Calculated properties

thermal ALD of Co on Co(0001) from Co(Me-amd)2, then AlH3(N(CH3)3), doses: 10 Pa for 2 s then 100 Pa for 10 s, with 5 s purges, Me-amd: N,N'-dimethylacetamidinate; a mean-field microkinetic model on r2SCAN+rVV10//rev-vdW-DF2 (worse than guessing on published processes) (remark: this model missed its lab check; the model has no sink for the precursor's carbon, so any that stays limits growth; the precursor may be bound too weakly, as this method favours another spin; saturation is unsure, as dense layers rebuild the surface; no growth of Co, with solid AlN favoured; that may be false, as this functional puts deposition too far uphill; the co-reactant alone keeps depositing its own metal); net Co growth per cycle (100 °C) 0.011 atoms/nm²
thermal ALD of CoSi2 on Co/Si-terminated CoSi2(110) from CoH(PF3)4, then Si2Cl6, then H2, doses: 10 Pa for 2 s then 100 Pa for 10 s then 100 Pa for 10 s, with 5 s purges; a mean-field microkinetic model on optB88-vdW//rev-vdW-DF2 (worse than guessing on published processes) (remark: this model missed its lab check; growth from the precursor alone may be false; some by-products' volatility is assumed; no growth of CoSi2; that may be false, as this functional puts deposition too far uphill; not yet steady); net Co growth per cycle (300 °C) 0.013 atoms/nm²; net Si growth per cycle (300 °C) 0.026 atoms/nm²